compound, system, theory, remark, activation energy from the adsorbed state [eV]
amorphous SiO2 with 1.4 free OH per nm², "etch step (*O)3Si(OH) + HF(g) + H2O(g) → (*O)3SiF + H2O(g) + H2O(g) (HF replacing OH, with H2O as the proton's relay), at the Si that starts bonded to O at 1.62, O at 1.64, O at 1.64 and O at 1.66 Å, whose 1.62 Å bond breaks, 1.45 nm² cell", HSE06-D3(BJ)//r2SCAN+rVV10, "r2SCAN+rVV10 missed its lab check on barriers; a lower adsorbed state, with the proton already passed, may exist; one patch of a glass that a learned potential made; one site of one small amorphous model; other bonds change too; the surface is metastable, as it has a lower form", 0.67